First-principles data

C2H5N3O3 (Cc), at 3 GPa by LDA -> average electron effective mass 2.15 m_0